First-principles data

transition-state theory on r2SCAN+rVV10 gives the etch step ClF3(g) → ClF (near the surface, with no covalent bond to it) + 2 F (together on the site's own Si), with the surface's Si-Si (the named bond) parted (the first reaction of ClF3 near the Si-Si back bond of (*Si)3SiF) on Si(111), with one F on each top Si atom (1.15 nm² cell) (remark: this method missed its lab check on barriers; a structure isn't fully relaxed; another bond may react more easily) a base-10 logarithm of the forward rate per unoccupied site in s⁻¹, from the gas at 1 Torr, 25 °C of 2.8, a base-10 logarithm of the forward rate per unoccupied site in s⁻¹, from the gas at 1 Torr, 250 °C of 2.5, a base-10 logarithm of the forward rate per unoccupied site in s⁻¹, from the gas at 1 Torr, 600 °C of 2.5, a log10 of the kinetic constant in s⁻¹ for the adsorbed molecule passing over the barrier at 25 °C of 9.9, a log10 of the kinetic constant in s⁻¹ for the adsorbed molecule passing over the barrier at 250 °C of 11.3 and a log10 of the kinetic constant in s⁻¹ for the adsorbed molecule passing over the barrier at 600 °C of 12.1.
r2SCAN (VASP) predicts that Si substituting for Al at an intrinsic stacking fault (ISF) on (111) in AlP (F-43m) (q = +1, with respect to the same defect in the bulk on the polar fault's low-energy side) (remark: not checked against measurements; uncertain by about 0.005 eV from the potential step across the fault) has a site energy at 0.4 Å from the fault center toward the cation face (hexagonal stacking) of 0.056 eV, a site energy E_site in hexagonal (ABA) stacking at a distance of 2.8 Å from the central plane of the fault in the anion-face direction of 0.082 eV, an E_seg (cubic stacking, 3.6 Å from the fault midplane toward the cation face) of 0.010 eV, a relative energy of the site in a cubic-stacked layer 5.9 Å from the fault centre towards the anion-terminated face of 0.070 eV and an E_seg (cubic stacking, 9.9 Å from the fault midplane toward the cation face) of 0.000 eV.
r2SCAN with a full core hole gives an O atom (neighbours Zn at 1.93 Å (which has 4 O), In at 2.10 Å (6 O), Zn at 2.11 Å (5 O), In at 2.16 Å (5 O)) in low-density a-InGaZnO4 (ρ = 5.24 g/cm³) (sample 2, generated by quenching, no defect introduced, smeared by 1 eV, energy axis anchored to the peak position measured for ZnO) (remark: not checked against measurements; a learned potential made the glass) an O K-edge absorption cross section at the 1st of 3 peaks of 0.99 Mb, a maximum cross-section σ_max of O K-edge absorption peak 2 of 3 of 0.89 Mb and a maximum cross-section of the 3rd of 3 peaks in the O K-edge absorption spectrum of 0.72 Mb.
r2SCAN+rVV10 predicts that the reaction HfI4 → HfI4* (between the inhibitors) at a full inhibitor layer of acetylacetone (enol) (bound by Hacac → C5H7O2* + ½ H2; 2.7 per nm²) on bare Cu(111) slab (1.48 nm² periodic slab model) (remark: not checked against measurements; the inhibitors move aside, over an unknown barrier; the top may be a constrained point on the way into the layer) has a ΔE‡ relative to the separated reactants of -0.34 eV and an ETS − EIS, with the adsorbed state as initial state (IS) of 0.17 eV.
DD-RSH-CAM gives F on Sb's site in AlSb (F-43m) a shortest F–Al separation, defect charge +2 of 1.91 Å, a magnitude of the F displacement from its lattice site for defect charge +2 of 1.12 Å, a shortest F–Al separation, defect charge 0 of 1.89 Å, a magnitude of the F displacement from its lattice site for defect charge 0 of 1.37 Å, a shortest F–Al separation, defect charge -2 of 1.79 Å and a magnitude of the F displacement from its lattice site for defect charge -2 of 1.33 Å.
transition-state theory on rev-vdW-DF2//r2SCAN+rVV10 gives Mo(CO)6 adsorbed on a full inhibitor layer of butylamine (bound by BuNH2 → C4H11N*; 1.7 per nm²) on amorphous Si3N4 surface with 4.3 NH2 nm⁻² and 4.3 NH nm⁻² (lateral cell area 1.16 nm², under 10 Pa of gas) (remark: not checked against measurements; one patch of a glass that a learned potential made; the slab has a lower form; with estimated vibrations) a log10 θ_mol,eq (fractional, non-reactive) at 250 °C of -8.8.
rev-vdW-DF2//r2SCAN+rVV10 predicts that SiCl2/hydroxylated α-Al2O3(0001), bridging OH density 15.3 nm⁻² (coverage 0.73 × 10¹⁴ cm⁻², molecular state) (remark: not checked against measurements) has an electronic adsorption energy ΔE_ads, exothermic negative of -1.48 eV.
r2SCAN+rVV10 gives Mg-doped polar orthorhombic HfO2 (Pca2₁) with Mg on 3.12% of cation sites and charge-compensating vacancies on 1.56% of O sites ((001) film, -1% biaxial strain, Hf31MgO63 SQS cell, single domain, axis 1 = long axis, axis 3 ∥ P (fluorite reference)) (remark: not checked against measurements) an out-of-plane d33,f of a substrate-clamped film of -2.26 pm/V.
scalar-relativistic CCSD(T) predicts that the beryllium–cesium neutral-atom pair in isolation (lowest state identified, spin-unrestricted SCF) (remark: unlike r2SCAN's) has a net number of unpaired spins at a separation of 0.45 Å of 1, a net number of unpaired spins at a separation of 0.5 Å of 1 and a net number of unpaired spins at a separation of 2 Å of 1.
r2SCAN + dilute-defect thermodynamics predicts that off-center La on Si's site in LaSi2 (I41/amd) (remark: not checked against measurements) has a low-T effective defect formation energy, E_f^eff, for the on-stoichiometry crystal of 5.88 eV.
ωB97M-V//r2SCAN+rVV10 predicts that the reaction O-H* + HfCl4 → O-HfCl3* + HCl at a full inhibitor layer of trimethoxy(propyl)silane (bound by Si(nPr)(OMe)3 + H* → SiC5H13O2* + CH4O; 2.8 per nm²), less one molecule per cell, on amorphous SiO2 film surface with an areal OH density of 4.1/nm² (1.45 nm² periodic slab model) (remark: not checked against measurements; one patch of a glass that a learned potential made; the slab has a lower form) has a reaction energy with the products still adsorbed, referenced to the separated reactants of -1.26 eV.
r2SCAN-D4/SMD//B3LYP-D4 gives Si-F acid hydrolysis of SiH(SiH3)2-F with H3O⁺ (halogen-etched Si cluster model, aqueous) (explicit solvation by 3 further H2O, 1 mol dm⁻³ etchant, by an associative mechanism) (remark: this method missed its lab check; probably too high, as the hydronium must stay beside the bond) a G(reactant complex) − G(separated reactants) at 25 °C of 32.9 kJ/mol, a free energy of the adduct intermediate relative to the isolated reactants at 25 °C of 62.2 kJ/mol, a Gibbs free energy of TS2 (Si–F bond cleavage with 2 H transfers) relative to the separated reactants at 25 °C of 84.8 kJ/mol and a ΔG(separated reactants → product complex) at 25 °C of 56.8 kJ/mol.